{"formula": "monoclinic AgCo8Fe", "sg": "P2/c", "case": "2/2 SL", "xc": "DFT (PBEsol)", "formation energy per atom [eV per atom]": 0.2}
{"formula": "tetragonal Ca2CuLiO4", "sg": "P4/mmm", "xc": "SevenNet-l3i5 (machine-learned potential)", "formation energy per atom [eV per atom]": -2.0}
{"formula": "tetragonal GeNb5RuSi", "sg": "P-4m2", "case": "2/2 SL", "xc": "HSE06 hybrid DFT", "formation energy per atom [eV per atom]": -0.5}
{"formula": "orthorhombic N2NbTa", "sg": "Pmma", "case": "1/1 SL", "xc": "RPA@r2SCAN", "formation energy per atom [eV per atom]": -1.2}